Computed values

Within harmonic transition-state theory on rev-vdW-DF2, the reaction Co(EtCp)2* → Co(cyclo[C(CHCH3)CHCHCHCH])(EtCp)* + H* on Co/Si-terminated CoSi2(110) (remark: this method missed its lab check on barriers) is found to have a log10(k_f/s⁻¹) at 200 °C of 3.9, a log10(k_f/s⁻¹) at 300 °C of 5.4, a log10(k_f/s⁻¹) at 400 °C of 6.4, a base-10 logarithm of the per-site reverse rate constant in s⁻¹ at 300 °C and unit coverages of 7.1 and a log10 of the reactive sticking coefficient at 300 °C of -0.1.
the Ir(100) surface reaction cyclo[C(CO)CHCHCHCH](ad) → cyclo[CCHCHCHCH](ad) + CO(ad) was studied in optB88-vdW//rev-vdW-DF2 (remark: the same calculation in rev-vdW-DF2 missed its lab check), where its forward activation barrier from the adsorbed reactant equals 0.67 eV and its apparent activation energy relative to the gas-phase reactant equals -3.23 eV.
Within DFT (PBEsol), Al diffusion along the Σ3 (111)[1-10] symmetric tilt grain boundary in fcc Rh (remark: the same calculation in r2SCAN missed its lab check) is found to have an energy of substitutional Al relative to the lowest-energy Al configuration there of 0.00 eV and an E(Al_Rh + V_Rh pair) − E(most stable Al state there) of 1.76 eV.
Within DFT (r2SCAN), a vacant oxygen site near the boundary between the HfO2 overlayer and indium-terminated InP(001) (1.2 Å into the amorphous HfO2 from interface 1, the upper cation-terminated (001) face of InP against HfO2, at a site bonded to 2 Hf + 1 In, Fermi level at the VBM of InP, against O2 molecules) (remark: one site in one model; a nearby site is lower; a lower state of another sort isn't counted; a lower structure may be missing; not checked against measurements) is found to have an E_f (q = +2) of 3.04 eV.